{"formula": "SmLa₂O₄Cl", "sg": "No. 123", "xc": "DFT-r2SCAN", "elastic constant C44 [GPa]": -2.30, "largest spin moment on one atom [μB]": 4.997}
{"formula": "Mn₅Ga₂Pb", "sg": "No. 119", "xc": "PET-OMat-S (machine-learned potential)", "remark": "not the ground state", "bulk modulus [GPa]": 70}
{"formula": "EuSnSeTe", "sg": "No. 119", "xc": "DFT-PBEsol", "formation energy [eV per atom]": -1.09}
{"formula": "SnPtS₄", "sg": "No. 115", "case": "+1% uniaxial strain along [001]", "xc": "DFT-r2SCAN", "energy relative to the unstrained cell [meV/atom]": 0.374, "uniaxial stress, positive in tension [GPa]": 0.598}
{"formula": "K₂MnI₆", "sg": "No. 225", "xc": "PBEsol+SOC", "theoretical band gap [eV]": 0.00}
{"formula": "GeSi₃C₃Sn", "sg": "No. 156", "case": "-1% uniaxial strain along [0001]", "xc": "PBEsol+SOC", "density of states within about 0.4 eV of the Fermi level [states/eV per atom]": 0.122}
{"formula": "Cs₂RbVOF₅", "sg": "No. 107", "xc": "SCAN+rVV10", "largest spin moment on one atom [μB]": 1.038}
{"formula": "UPt₂Al₃", "sg": "No. 191", "xc": "HISS", "remark": "not the ground state; doubtful; without LO-TO splitting", "highest zone-center phonon frequency [cm⁻¹]": 446}
{"formula": "MoPt₃Co₂", "sg": "No. 187", "xc": "EAM (force field)", "volume [Å³ per atom]": 13.6}
{"formula": "Sn₂TiSSe₅", "sg": "No. 156", "xc": "r2SCAN+rVV10", "bulk modulus [GPa]": 34}
{"formula": "HfGeS4", "sg": "I41/a", "xc": "DFT-PBEsol", "volume [Å³ per atom]": 18.8}
{"formula": "Ba₂SrRuSe₆", "sg": "No. 87", "xc": "mBEEF", "remark": "doubtful: it includes the strain energy of another functional's geometry", "formation energy [eV per atom]": -1.24}
{"formula": "LaYScAlO₆", "sg": "No. 146", "xc": "DFT-PBEsol", "lattice constant a [Å]": 5.509, "lattice constant c [Å]": 13.28, "density [g/cm³]": 5.649, "mean distance to the nearest neighbour [Å]": 2.005, "shortest distance from Al to its first shell of neighbours [Å]": 1.906, "longest distance from Al to its first shell of neighbours [Å]": 1.924}
{"formula": "cubic LaTiO3", "sg": "Pm-3m", "case": "at 4 GPa", "xc": "DFT (LDA)", "density of states within about 0.2 eV of the Fermi level [states/eV per atom]": 0.404}
{"formula": "Ga₅Al₃Te₃Se₅", "sg": "No. 156", "case": "at 1 GPa", "xc": "GLLB-SC", "hole mass (harmonic mean over directions) [m_e]": 0.303}
{"formula": "Pd₅Si₂", "sg": "No. 15", "xc": "optPBE-vdW", "density of states within about 0.4 eV of the Fermi level [states/eV per atom]": 0.338}